DFT results

| formula | space group | functional | remark | ΔH$_f$ [eV/atom] |
|---|---|---|---|---|
| Pt$_5$SSe$_8$Te | P3m1 | DFT (r2SCAN) | doubtful: it includes the strain energy of another functional's geometry | -0.43 |